DFT results

1. rs-AlN doped with 8.33 cation% Be and 8.33 anion% O, stress-free, one quasi-random Al44Be4N44O4 cell: HSE06 on r2SCAN+rVV10 geometries (remark: this method missed its lab check) theoretical energy gap (counting any defect levels) 6.16 eV
2. Ru(C2H5)(CO)2 adsorbed on Ru(0001): rev-vdW-DF2 (remark: this method missed its lab check) ΔEf [Ru(s), CH4(g), H2O(g), H2(g) reference] 3.56 eV
3. the reaction CH3C* → CH2C* + H* on Al/Sc-terminated Al3Sc(111): rev-vdW-DF2 (remark: not checked against measurements) surface reaction energy ΔE, each adsorbate in its own cell -0.08 eV
4. the gas-phase dissociation LaCl2 → LaCl + Cl: r2SCAN-D4//ωB97X-D3(BJ) (remark: not checked against measurements; a ground state's spin is unsure) ΔE_diss(0 K) 5.21 eV
5. Y,Ga-codoped polar orthorhombic (Pca2_1) ZrO2 with Y on 6.25% and Ga on 6.25% of the cation sites and compensating vacancies on 3.12% of the O sites, stress-free, one quasi-random Zr28Y2Ga2O62 cell, uniform polarization reversal with oxygen crossing the cation planes, through Pbcm: HSE06 on r2SCAN+rVV10 geometries (remark: not checked against measurements) energy barrier to polarisation reversal, ΔEb 167.4 meV per formula unit
6. IrHF5* → IrF5* + H* on Ir(111): harmonic transition-state theory on RPBE//rev-vdW-DF2 log10(kf/s⁻¹) at 200 °C 12.2, log10(kf/s⁻¹) at 300 °C 12.5, log10(kf/s⁻¹) at 400 °C 12.7, common logarithm of the rate constant of the back reaction in s⁻¹ per site, at 300 °C and unit coverages 9.6
7. 2H-MoS2 (P6_3/mmc), sulfur-site silicon (Si_S): HSE06 (remark: not converged with the cell's size) emission FWHM at 300 K for electron capture in charge state 0 0.19 eV
8. vapor-phase HfCl2(NH3) splitting into neutral HfCl2 and NH3 fragments: ωB97M-V//ωB97X-D3(BJ) (remark: not checked against measurements; spin-contaminated) ΔE_diss(0 K) 0.76 eV
9. Si-terminated PtSi(011) with adsorbed cyclo[C(CH3)(SiI3)CHCHCHCH] (axes b < a < c): rev-vdW-DF2 ΔZPE_ads 0.01 eV, adsorbate net charge from Bader charge analysis -1.04 e, adsorption-induced work function shift Δφ for a surface area of 1.58 nm² per adsorbate -0.25 eV, maximum harmonic vibrational wavenumber of the adsorbate 3111 1/cm
10. hydroxylated (111) surface of bixbyite-type Y2O3 with a bridging OH coverage of 3.1 nm⁻², surface O atom (bonded to Y, and to Mo of the adsorbate; 1.0 Å above the adsorbate-free surface's top heavy atom) beside the adsorbed product of the step O-H* + MoO2Cl2 → O-MoO2Cl* + HCl, coverage 0.52 per nm²: r2SCAN on r2SCAN+rVV10 geometries (remark: the product may have lower forms; less sure, as electrons probably drifted into a level that the hole pulls down) final-state Bader charge of O, including the core-hole charge -0.65 e
11. electron-impact ion-pair formation from gas-phase SiOF(OH) giving SiF(OH)⁺ and O⁻: B2GP-PLYP-D3(BJ)//ωB97X-D3(BJ) (remark: not checked against measurements) thermochemical onset at 0 K 13.87 eV
12. two-atom system of uncharged Ar and Mn in free space, lowest electronic state found, relative to the separate atoms: scalar-relativistic CCSD(T) (remark: not checked against measurements) interaction potential at an internuclear distance of 0.25 Å 5422.6 eV, interaction potential at an internuclear distance of 0.3 Å 3552.9 eV, interaction potential at an internuclear distance of 0.35 Å 2408.0 eV, interaction potential at an internuclear distance of 0.4 Å 1676.0 eV, interaction potential at an internuclear distance of 0.45 Å 1204.4 eV, interaction potential at an internuclear distance of 0.5 Å 893.9 eV
13. alpha-AlF3, interstitial nitrogen atom (N_i): HSE06 (remark: a lower state may be missing; this method missed its lab check on levels) spectral width of the emission at T = 300 K (h⁺ capture, initial q = -1) 1.00 eV
14. monoclinic HfO2, hafnium-site nickel (Ni_Hf), charge +1, spin 1/2, about C1 symmetry, nucleus: Ni with 6 O at 1.84 to 2.06 Å, part of the defect, 1.95 Å from the atom with the most spin: DD-PBE0 on HSE06 geometries (remark: a lower, rearranged state exists; the ground state is unsure) net spin within the atom's Voronoi cell -0.036 electrons
15. amorphous SiO2 with 4.1 OH per nm², reaction O-H* + MoCl5 → O-MoCl4* + HCl at a full inhibitor layer of 2,2,6,6-tetramethyl-3,5-heptanedione (enol) (bound by Hthd + OH* → C11H19O2* + H2O; 1.4 per nm²), less one molecule per cell,, 1.45 nm² cell: r2SCAN+rVV10 (remark: not checked against measurements; from a constrained structure, not a true saddle; one patch of a glass that a learned potential made; the products lie above the transition state; the slab has a lower form) ETS − E(separated reactants) -0.75 eV, change in transition-state energy due to the inhibitor (inhibited − uninhibited, most favorable site on each) -0.34 eV
16. the gas-phase reaction W(CO)5(PF3) → W(CO)5 + PF3: PBE0-D3(BJ) W-P bond length to the leaving ligand in the reactant 2.370 Å, total bond order to the leaving ligand (Wiberg-Mayer analysis) 0.66, relaxed bond force constant k_relaxed for the bond that dissociates 189 N/m, Bader charge of the leaving ligand in the reactant -0.10 e, De (frozen fragment geometries) 205 kJ/mol
17. bare non-crystalline InGaZnO4, Zn atom (in CH3Zn; bonded to C, and to 2 O of the surface) of reacted ZnMe2 (split into CH3Zn (on O) and CH3 (on In)), coverage 0.86 per nm²: PBEsol ΔSCF on r2SCAN+rVV10 geometries (remark: its lab check passed, but had no case like this; one small patch, and a learned potential made the glass; other products may be lower) Zn 2p3/2 binding energy shift relative to the substrate peak 0.21 eV
18. the aqueous cleavage of the Sn-O bond of Sn(OH)3-OSn(OH)3 (a cluster model of SnO2) by HF, 3 further explicit waters, etchant at 1 mol/L, a path on which the metal first binds the new group: r2SCAN-D4/SMD//B3LYP-D4 (remark: this method missed its lab check; the change with temperature is unreliable; the metal has fewer neighbors than in many solids, so may react far more easily than its film; the metal may hold too few waters; ωB97M-V's barriers on metals are below measured ones; forms with a further bridge, which can be much lower, were left out) log10(k_Eyring/s⁻¹) per bond at 80 °C with 1 mol/L etchant 5.6
19. La,Si-codoped polar orthorhombic (Pca2_1) Hf0.5Zr0.5O2 with La on 6.25% and Si on 3.12% of the cation sites and compensating vacancies on 1.56% of the O sites, stress-free, one quasi-random Zr15Hf14La2SiO63 cell, uniform polarization reversal with oxygen crossing the cation planes, through Pbcm: r2SCAN+rVV10 (remark: this method missed its lab check; includes an atom's hop to another site; real films switch at far lower fields) theoretical intrinsic coercivity from the steepest slope of the polarization-reversal path, forward 17.3 MV/cm, intrinsic coercive field for backward switching, from the steepest slope of the energy path 17.8 MV/cm
20. Al2O3(0001) (α phase, clean surface), ordered monolayer of the phosphonic acid C6H7O3P (R-PO(OH)2 → RPO3H* + H*, R = phenyl, H* on a surface anion): optB88-vdW on rev-vdW-DF2 geometries (remark: this kind of calculation missed its lab check; at one density or more, protons moved, so the layer isn't quite the equation's product; at one density or more, includes a rearrangement of the surface) surface coverage that minimizes the energy per molecule (out of 2.56, 3.41 and 5.11) 2.56 molecules/nm²
21. amorphous 5:1:3 indium-gallium-zinc oxide, O atom (bonded to 3 In and 1 Zn; 3.64 Å from the defect) at interstitial H (charge -1; as a hydroxyl; nearest metals Zn at 2.4 Å, In at 2.5 Å, In at 2.6 Å, In at 2.9 Å and In at 3.1 Å): r2SCAN (remark: such values missed their lab check; a learned potential made the glass; it may ionize in a larger cell; metals trap two of the electrons, and in HSE06 such forms are almost never as stable as charge +1; includes a lasting rearrangement of the glass; the sign means little, as η is near 1) oxygen-17 quadrupolar coupling C_Q -2.12 MHz, electric-field-gradient (EFG) asymmetry η 0.94
22. CoSi2(111) (bare, Si-Co-Si termination), surface Si atom (bonded to H, 3 Co and 3 Si, and to Si of the adsorbate; 0.1 Å below the adsorbate-free surface's top heavy atom) beside reacted Si2H6 (split into SiH3 (on Co) and SiH3 (on Co and Si)), coverage 0.91 per nm²: PBEsol ΔSCF on r2SCAN+rVV10 geometries (remark: its lab check passed, but had no case like this; other products may be lower) silicon 2p3/2 electron binding energy below the Fermi level after calibration against a single experimental peak 99.59 eV, Si 2p3/2 binding energy shift relative to the substrate peak 0.01 eV
23. aqueous cleavage of the Si-O bond of SiF3-OSi(OH)3 (a cluster model of SiO2) by water (helped by NH4⁺), 3 further explicit waters, etchant at 1 mol/L, associative path: PBE0-D3(BJ)/SMD//B3LYP-D4 (remark: this method missed its lab check) reactant-complex free energy at 25 °C, referenced to the free reactants 17.2 kJ/mol, activation free energy from the separated reactants to the first transition state (Si–O bond formation) at 25 °C 26.5 kJ/mol, relative free energy ΔG of the adduct IM1 at 25 °C (separated reactants taken as zero) 14.5 kJ/mol, Gibbs free energy change from the isolated reactants to the second transition state (hydrogen transfer) at 25 °C 17.9 kJ/mol, Gibbs free energy change from the separated reactants to the second intermediate, an adduct, at 25 °C 8.5 kJ/mol, Gibbs free energy of TS3 (H transfer) relative to the separated reactants at 25 °C 30.3 kJ/mol
24. bare Si0.5Ge0.5(100) slab whose surface dimers are buckled with p(2×2) periodicity, reaction PH3 → PH2* + H*, 1.22 nm² cell, gas at 10 Pa: transition-state theory on HSE06-D3(BJ)//r2SCAN+rVV10 (remark: r2SCAN+rVV10 missed its lab check on sticking probabilities; a by-product's leaving isn't counted; a lower path may exist; one random arrangement of the alloy; the product can fall back, so it assumes a further step that takes 1 s) lg(r_net / s⁻¹) per site, competing pathways excluded, T = 150 °C 4.2, lg(r_net / s⁻¹) per site, competing pathways excluded, T = 250 °C 3.5, lg(r_net / s⁻¹) per site, competing pathways excluded, T = 350 °C 2.0, lg(r_net / s⁻¹) per site, competing pathways excluded, T = 450 °C 0.2
25. substitutional Mo at a site 2.2 Å below the Nb(110) surface: RPBE on rescaled rev-vdW-DF2 geometries (remark: the same calculation in rev-vdW-DF2 missed its lab check on pure metals) substitution energy of Mo for Nb relative to bulk Mo and bulk Nb -0.19 eV, energy of segregation from the corresponding site 4.6 Å deep to this site (negative if favorable) 0.07 eV
26. the reaction (CH3)3CNH2* → (CH3)3CNH* + H* on Al-terminated Al3Ta(110): r2SCAN+rVV10//rev-vdW-DF2 (remark: not checked against measurements) surface reaction energy ΔE, each adsorbate in its own cell -0.06 eV
27. reaction of [Ge(OH)6]²⁻ with HF in water to give [GeF(OH)5]²⁻ and H2O: LC-ωPBE-D3(BJ)/SMD//B3LYP-D4 with no outer waters (remark: not checked against measurements, and ωB97M-V/SMD's mean absolute error on binding constants is 8.1 log units) common logarithm of the reaction equilibrium constant at 25 °C 11.8
28. Co (Fm-3m), self-supporting film (orientation (111), thickness 1 nm), 5 atomic layers: PBEsol (remark: not checked against measurements) per-atom excess energy E_exc vs. bulk (0 K) 0.323 eV per atom, excess energy per unit nominal surface area at 0 K 2.49 J/m²
29. a free-standing (0001) film of 4 cation layers cut from wurtzite (P63mc) ZnO, 2×2 cell, with 1 × (O²⁻ added on the positive face and O²⁻ taken off on the negative face) per 36 Å² cell: r2SCAN+rVV10 (remark: not checked against measurements) average cation Bader charge in cation layer 1 (counted from the positive polar surface) 1.24 e, average cation Bader charge in cation layer 2 (counted from the positive polar surface) 1.26 e, average cation Bader charge in cation layer 3 (counted from the positive polar surface) 1.26 e, average cation Bader charge in cation layer 4 (counted from the positive polar surface) 1.21 e
30. substrate-free Hf0.5Zr0.5O2 film 8 cation layers thick, cut parallel to the (100) plane of the tetragonal P42/nmc crystal, indexed on a 3.6 × 3.6 × 5.2 Å cell, Hf and Zr in alternate planes, with 2 H2O taken up on each face per 37 Å² cell: r2SCAN on r2SCAN+rVV10 geometries (remark: the same calculation in r2SCAN+rVV10 missed its lab check) specific surface energy (mean of both faces, relative to the crystal and free H2O at 0 K) 0.13 J/m²
31. a single Cu adatom on Ta(110) with Zr in a quarter of its top layer: PBEsol (remark: the same calculation in r2SCAN+rVV10 missed its lab check on metal adatoms; the added element's arrangement is assumed) adatom binding energy relative to the free atom (negative = bound) -4.097 eV
32. the reaction Rh(cyclo[CCHCHCHCH])(CO)2* → Rh(CO)2* + cyclo[CCHCHCHCH]* on Rh(211): r2SCAN+rVV10//rev-vdW-DF2 (remark: the same calculation in rev-vdW-DF2 missed its lab check; the saddle has no imaginary mode on a rigid slab; the barrier may be too low, as DFT didn't follow the whole path; the slab's lower magnetic state isn't used) forward activation barrier from the adsorbed reactant 0.75 eV